Calculated properties

Cd₆SSe₄Te (P1), Al replacing Cd (next to 1 S, 2 Se and 1 Te), 1 in every 18 substituted by DFT-PBEsol => theoretical widest band gap in the vicinity of the Fermi level 0.528 eV, theoretical E_LUMO − E_HOMO 0.000 eV
γ-nickel(II) orthosilicate by optPBE-vdW => theoretical widest band gap in the vicinity of the Fermi level 0.949 eV, theoretical E_LUMO − E_HOMO 0.949 eV
aluminium monoxycarbide (I-42d), S replacing O, 1 in every 8 substituted by DFT-HSE06 => theoretical widest band gap in the vicinity of the Fermi level 2.281 eV, theoretical E_LUMO − E_HOMO 2.281 eV
NaBa3TaO6 (R-3c), Sb substituting for Ta, 1 in 4 by DD-PBE0 => theoretical widest band gap in the vicinity of the Fermi level 5.844 eV, theoretical E_LUMO − E_HOMO 5.844 eV